Calculated properties

Within DFT-PBE, Ga substituting for Si (next to 1 Si and 3 Sn) in Sn2GeSi in P3m1 (12.5% Ga) is found to have a density of states within about 0.4 eV of the Fermi level of 0.149 states/eV per atom.